compound  case  theory  remark  C_Q (e²qQ/h) of ¹⁷O [MHz]  quadrupolar asymmetry parameter ηQ
amorphous InGaZnO4 of low density (5.24 g/cm³)  O atom (bonded to 1 Ga and 3 Zn; 3.57 Å from the defect) at an O vacancy (charge +2; the missing O was bonded to 2 In and 2 Zn; nearest metals Zn at 2.3 Å, In at 2.5 Å, Zn at 3.1 Å, Ga at 3.3 Å and In at 3.3 Å)  DFT (r2SCAN)  such values missed their lab check; a learned potential made the glass  -3.43  0.15